First-principles data

Hf₂V₃Mo₂ in R3̄m; r²SCAN; cell length a 4.466 Å; c 19.57 Å; mass per unit volume 10.34 g/cm³; average nearest-neighbour interatomic distance 2.662 Å
SrAu₅Zn in I4̄m2; TASK; calculated E_gap 0.00 eV
Y₄Hf₃ in I4/mmm, +3% biaxial strain in (001), no Poisson relaxation; GGA-PBEsol; E(ε) − E(0) 17.93 meV per atom; average in-plane stress (tensile positive) 3.434 GPa
Si₅Ge₆C in P3m1, +1.5% [0001] uniaxial strain, lateral dimensions fixed; GGA-PBEsol; E(ε) − E(0) 2.488 meV per atom; uniaxial stress (+ tensile, − compressive) 2.747 GPa
CsRbTeSe in P3m1; PET-OMat-S (machine-learned potential); formation energy -0.92 eV/atom
CaCu₃O₄ in Pm3̄n; SevenNet-l3i5 (machine-learned potential); formation energy -1.21 eV/atom
Mn₂Fe₅In in I4/mmm, with the lattice vectors of Mn₂Fe₅Al; PBEsol+DMFT; highest long-lived on-site d-electron moment in the paramagnetic (PM) phase 2.263 Bohr magnetons; largest equal-time local magnetic moment of any d shell 2.556 Bohr magnetons
CaLaGdCu₆ in P6/mmm; HISS; calculated E_gap 0.00 eV
Fe₄Ir₂GaSi in P4̄m2; HSE; formation energy -0.42 eV/atom
Zr₂PtNiSi₄ in Cmc2₁, +2.25% biaxial strain in (001), no Poisson relaxation; GGA-PBEsol; density of states N(E) averaged over approximately EF ± 0.4 eV 0.507 states/eV per atom; E(ε) − E(0) 15.96 meV per atom; average in-plane stress (tensile positive) 6.931 GPa
LiAgTlAlS₄ in I4̄; GGA-PBEsol; conduction-band effective mass 0.26 m_0
AuMnZrS₄ in Imma; PET-OMat-S (machine-learned potential); formation energy -0.83 eV/atom
Ga3BP4 in P-4m2, P-4m2 order; r²SCAN; cell length a 3.666 Å; c 10.65 Å; mass per unit volume 3.988 g/cm³; average nearest-neighbour interatomic distance 2.242 Å
Sc₃Sn in Pm3̄m; GGA-PBEsol; density of states N(E) averaged over approximately EF ± 0.2 eV 1.986 states/eV per atom; ⟨vF⟩ 1.780 10⁵ m/s; G_VRH 33.16 GPa; polycrystalline Young's modulus (Hill) 85.94 GPa; c11 99.71 GPa; c12 55.39 GPa
half-Heusler NiMnSb in F-43m, +1.5% biaxial strain in the (001) plane; GGA-PBEsol; magnetization M 1.33 μB per atom [lab value: unstrained NiMnSb (cubic, F-43m): saturation moment per atom 1.31 μB]
LaPdCuLi in R3m; r²SCAN; cell length a 4.342 Å; c 14.79 Å; mass per unit volume 6.516 g/cm³; average nearest-neighbour interatomic distance 2.672 Å; distance from lithium to the closest atom in its first coordination shell 2.567 Å; distance from lithium to the furthest atom in its first coordination sphere 2.569 Å
Ga₃Al₃P₄N₂ in P3m1; TM (remark: doubtful: the cell isn't fully relaxed); V/N 16.7 A^3/atom
Fe₃Ir in P6₃/mmc, +3% (0001) biaxial strain; PBEsol+DMFT; calculated E_gap 0.00 eV
BaFe2Se4 in I4/m; DFT-LDA (remark: not the ground state); calculated E_gap 0.00 eV
La₂TaNbO₈ in C2, -1.6% (100) biaxial strain; r²SCAN; calculated smallest valence-to-conduction band gap at the same k-point 4.401 eV
Hg3Zn2S5 in Cm; PET-OMat-S (machine-learned potential); V/N 24.0 A^3/atom
In₂SbAs in P6̄m2; sX-LDA; density of states N(E) averaged over approximately EF ± 0.4 eV 0.395 states/eV per atom
Sn2Hg3Se2Te3 in Imm2; r²SCAN; formation energy -0.18 eV/atom
HfV₂N in Cmmm, with the lattice vectors of HfTi₂N; GGA-PBEsol; magnetization M 0.14 μB per atom